Simulation summary

| Crystal | Case | Method | Remark | Result |
|---|---|---|---|---|
| sinoite (Si₂N₂O) | Ni_{Si} defect, charge state -2, total spin 1, approximate point group C1 | PBEsol on HSE06 geometries | - | total spin population on the N atoms 0.32 electrons; total spin population on the Ni atoms 1.52 electrons; total spin population on the O atoms 0.10 electrons; total spin population on the Si atoms 0.06 electrons |
| reaction Rh(C2H4)2(acac)* + H* → Rh(C2H4)2* + Hacac* on Rh(111) precovered with 10.2 H per nm² | 1.57 nm² cell, Hacac: acetylacetone (enol), acac: acetylacetonate | rev-vdW-DF2 | this method missed its lab check on clean surfaces' barriers; only an estimate, as no saddle converged; the clean surface's cell may differ in width; the clean surface's value is doubtful | difference in gas-referenced transition-state energy between the covered and clean surfaces (covered − clean) 0.55 eV |
| bare m-HfO₂(1̄11) surface | ligand transfer O* + GeF4 → O-GeF3* + F*, which hands F to a top Hf atom (originally bonded to 6 O), periodic surface cell, 1.31 nm² in area | rev-vdW-DF2//r2SCAN+rVV10 | not checked against measurements; a higher saddle may lie on the way; the saddle covers only a later part of the step | forward activation barrier starting from the adsorbed reactant 0.00 eV; relative energy of the transition state, with the separated reactants as zero -2.26 eV; largest cumulative energy rise between any state and a later one on the reaction pathway 0.00 eV |
| TaO(OH)₂-NHTaO(OH)₂ + H₃O⁺ acid hydrolysis reaction (aq, Ta–N cleavage, cluster model of oxidized Ta nitride surface) | microsolvated by 3 additional H2O, c(etchant) = 1 mol/L, bond hydrolysis | ωB97M-V/C-PCM//B3LYP-D4 | this method missed its lab check; the metal has fewer neighbors than in many solids, so may react far more easily than its film; the metal may hold too few waters; ωB97M-V's barriers on metals are below measured ones; forms with a further bridge, which can be much lower, were left out | Gibbs free energy barrier at 25 °C (largest rise from the reactants or any preceding minimum) 64.7 kJ mol⁻¹; log₁₀(k_TST/s⁻¹) per bond (25 °C, [etchant] = 1 M) 1.5 |
| hydroxylated monoclinic ZrO2(-111), with 4.5 bridging OH per nm² | S atom (bonded to H and C, and to Zr of the surface) of intact adsorbed PhSH, coverage 0.75 per nm² | r2SCAN ΔSCF on r2SCAN+rVV10 geometries | not checked against measurements; at best metastable, as a reacted form is lower | core-level S 2p3/2 binding-energy shift (relative to S bonded to H and C in gaseous PhSH) -0.57 eV; initial-state part of the S 2p3/2 shift (relative to S bonded to H and C in gaseous PhSH) 0.73 eV; final-state (screening) part of the S 2p3/2 shift (relative to S bonded to H and C in gaseous PhSH) -1.30 eV |
| otherwise hydrogen-covered silicon (111) face | band of the wag of SiH2 bonded to two Si (one mode per cell) at the reacting site after the step Si2H6(g) → Si2H5* + H* (at two neighbouring top atoms (bare Si and bare Si)), computational cell 1.2 nm² in area | DFT (PBEsol) | not checked against measurements; the product may have lower forms; rough, from few k-points | IIR per cell (in-plane, x + y) 44 km/mol |
| the aqueous cleavage of the Si-C bond of Si(CH3)(OH)2-CH3 (a cluster model of a low-k organosilicate) by acid hydrolysis with H3O⁺ | 3 further explicit waters, etchant at 1 mol/L, dissociative path | ωB97M-V/C-PCM//B3LYP-D4 | this method missed its lab check; probably too high, as the hydronium must stay beside the bond | Gibbs free energy barrier at 25 °C (largest rise from the reactants or any preceding minimum) 158.2 kJ mol⁻¹; log₁₀(k_TST/s⁻¹) per bond (25 °C, [etchant] = 1 M) -14.9 |
| GaF₃(011̄2) surface with one added formula unit of GaF₃ | ligand transfer F* + SiCl2(CH3)2 → Cl* + SiFCl(CH3)2, which hands Cl to the added Ga atom (originally bonded to 6 F), periodic surface cell, 2.01 nm² in area | HSE06-D3(BJ)//r2SCAN+rVV10 | not checked against measurements; includes a rearrangement after desorption; the product has a lower form | E_des(product) -0.15 eV |